DFT results

Pd(100)|MgO|NiO|MgO at +1.7% strain | PBE+U | Φ 3.38 eV | ordering energy 91.6 meV | stress in the film -14.5 N/m | W_sep 0.737 J/m²